Calculated properties

crystal	space group	system	method	remark	result
a-Ga-Zn-O (cation ratio Ga:Zn = 1:1)	-	O atom (bonded to 1 Ga and 2 Zn; 3.45 Å from the defect) at an O vacancy (charge 0; the missing O was bonded to 2 Ga and 1 Zn; nearest metals Ga at 1.7 Å, Zn at 1.9 Å, Ga at 2.9 Å, Ga at 3.0 Å and Ga at 3.6 Å)	r²SCAN	such values missed their lab check; a learned potential made the glass; includes a lasting rearrangement of the glass	¹⁷O quadrupolar coupling constant C_Q 4.90 MHz; quadrupolar asymmetry parameter η_Q 0.60
baddeleyite-type HfO2	-	Nb–Al defect pair (Nb_Hf–Al_Hf), energetically preferred configuration in each charge state	DD-r2SCAN	not checked against measurements	relaxation volume in charge state -1 with the Fermi level at the valence band maximum -4.3 Å3; V_rel (q = -1, E_F = CBM) -5.5 Å3
cubic Y2O3	Ia-3	Co on Y's site, on the Y site with 6 O neighbours at a mean 2.28 Å, net spin 4 μB at charge 0 and 3 μB at charge -1	HSE	such values missed their lab check	reorganization energy in charge state 0, from the optimized geometry of charge state -1 1.13 eV; HR factor, q = 0, starting at the q = -1 geometry 22; effective vibrational energy ħΩ of the charge 0 state along the 0/-1 configuration coordinate 48 meV; reorganization energy in charge state -1, from the optimized geometry of charge state 0 1.21 eV; HR factor, q = -1, starting at the q = 0 geometry 25; effective vibrational energy ħΩ of the charge -1 state along the 0/-1 configuration coordinate 43 meV
BaF2 (111) surface	-	reaction Ba* + F* + SiH4(g) → BaH* + SiH3F(g) at a top Ba atom (originally bonded to 7 F), periodic surface cell, 1.48 nm² in area	RPBE//r2SCAN+rVV10	not checked against measurements	energy change on ligand uptake 1.34 eV